First-principles data

## SrLaGa3 (Cmcm, no. 63), spin-orbit: if heavy
linear response in r2SCAN results
electron-phonon mass enhancement parameter λ: 0.61

## TiSn2 (Fddd)
linear response in PBEsol results
electron-phonon mass enhancement parameter λ: 0.55

## Nb2Ru6B (Fm-3m)
linear response in r2SCAN results
electron-phonon mass enhancement parameter λ: 0.43

## CaSmGa2Al2 (Imm2, no. 44)
linear response in r2SCAN results
electron-phonon mass enhancement parameter λ: 0.54

## Ni5Al6 (P-3m1, no. 164), spin-orbit: if heavy
linear response in r2SCAN results
electron-phonon mass enhancement parameter λ: 0.28

## NbPd7 (Cmmm, no. 65), spin-orbit: if heavy
linear response in r2SCAN results
electron-phonon mass enhancement parameter λ: 0.19

## La3S4 (I-43d)
linear response in r2SCAN results
electron-phonon mass enhancement parameter λ: 1.61

## CaLa2Ru6P6 (Immm, no. 71)
linear response in r2SCAN results
electron-phonon mass enhancement parameter λ: 0.56